First-principles data

With DFT-PBEsol, we obtain for indium diffusion along the Σ11 (113)[1-10] symmetric tilt grain boundary in face-centered cubic copper (remark: the same calculation in r2SCAN missed its lab check) an energy of substitutional In above the most favourable In configuration there of 0.00 eV and an energy of the In_Cu–v_Cu pair above the most favourable In configuration there of 0.54 eV. With DFT-PBEsol, we obtain for In diffusion in bulk hcp Ru (remark: the same calculation in r2SCAN missed its lab check) an energy of substitutional In above the most favourable In configuration there of 0.00 eV and an energy of the In_Ru–v_Ru pair above the most favourable In configuration there of 2.49 eV.